First-principles data

[r2SCAN+U] MnZrO3 [R3c]: mean linear CTE at 300 K (r2SCAN+U, full QHA) = 7.1 10⁻⁶/K, percentage of the positive CTE contribution offset by negative-Grüneisen modes at 300 K (r2SCAN+U) = 0.00 %
[r2SCAN+U] molybdenum(III) oxide [R-3c]: mean linear CTE at 300 K (r2SCAN+U, full QHA) = 3.4 10⁻⁶/K, percentage of the positive CTE contribution offset by negative-Grüneisen modes at 300 K (r2SCAN+U) = 12 %
[r2SCAN+U] ilmenite-type MnSnO3 [R-3]: mean linear CTE at 300 K (r2SCAN+U, full QHA) = 7.5 10⁻⁶/K, percentage of the positive CTE contribution offset by negative-Grüneisen modes at 300 K (r2SCAN+U) = 0.00 %
[r2SCAN+U] Mg2FeF6 [P4_2/mnm]: mean linear CTE at 300 K (r2SCAN+U, full QHA) = 9.1 10⁻⁶/K, percentage of the positive CTE contribution offset by negative-Grüneisen modes at 300 K (r2SCAN+U) = 12 %